Simulation summary

| compound | symmetry | case | theory | unit-cell edge length a [Å] | unit cell dimension c [Å] | ρ_calc [g/cc] | mean nearest-neighbor separation [Å] | distance from tin to the closest atom in its first coordination shell [Å] | distance from tin to the furthest atom in its first coordination sphere [Å] |
|---|---|---|---|---|---|---|---|---|---|
| HfSnO4 | P-4m2 | at 9 GPa | r²SCAN | 3.522 | 5.203 | 9.292 | 2.022 | 2.026 | 2.026 |